Computed values

r2SCAN gives PaGe₂ (Cmcm, No. 63) a formation energy of -0.4 eV per atom.
r2SCAN gives TaTiC₂ (I4₁/amd, No. 141) a formation energy of -0.9 eV per atom.
r2SCAN predicts that HfSnN2 (R-3m) has a formation energy of -0.9 eV per atom.
HSE06+D3 predicts that SnHfS₄ (P2/m, No. 10) has a formation energy of -1.1 eV per atom.
r2SCAN+U predicts that PrBi₈Fe₇B₁₆O₄₈ (R3, No. 146) has a formation energy of -2.2 eV per atom.
HSE06 predicts that AlGaLuGdO₆ (P1̄, No. 2) has a formation energy of -3.1 eV per atom.
r2SCAN gives PdZrLi (P4/nmm, No. 129) a formation energy of -0.5 eV per atom.
r2SCAN+rVV10 predicts that CaCl₂ (Pa3̄, No. 205) has a formation energy of -2.8 eV per atom. Measurements on CaCl2 (deformed rutile, Pnnm) find a formation enthalpy of -796 kJ/mol (298 K).